r2SCAN run on amorphous InGaZnO₄ with a low mass density of 5.53 g cm⁻³, Ga atom (bonded to 4 O; to 5 O without the defect; 2.46 Å from the defect) at an O vacancy (charge +2; the missing O was bonded to 1 In, 2 Ga and 1 Zn; nearest metals In at 2.4 Å, Ga at 2.5 Å, Zn at 2.5 Å, Ga at 2.7 Å and Ga at 3.3 Å) (remark: such values missed their lab check; a learned potential made the glass) finished: ⁷¹Ga quadrupolar coupling constant C_Q = 9.5 MHz, electric field gradient asymmetry parameter = 0.80
RPBE//r2SCAN+rVV10 run on amorphous SiO2 with 4.1 OH per nm², etch step (*O)2SiF(OH) + HF(g) → (*O)2SiF2 + H2O(g) (HF replacing OH), at a site where one Si atom starts bonded to F at 1.59, O at 1.59, O at 1.61, O at 1.63 Å, 1.45 nm² cell (remark: not checked against measurements; one patch of a glass that a learned potential made; one site of one small amorphous model; the reference surface relaxed to a lower form; the surface is metastable, as it has a lower form) finished: adsorption energy E_ads prior to reaction, with negative values for exothermic adsorption = -0.19 eV, ΔE (separated reactants → separated products) = -0.17 eV, reaction energy from the separated reactants to the adsorbed products, before desorption = -0.10 eV, desorption energy of the product molecule = -0.07 eV